r2SCAN+SOC run on ordered AlAs0.75Sb0.25 [Cm, No. 8], S_{As} defect (site 3 of 4), 1 in 12 finished: theoretical maximum bandgap in the neighbourhood of the Fermi energy = 0.968 eV, theoretical E_LUMO − E_HOMO = 0.000 eV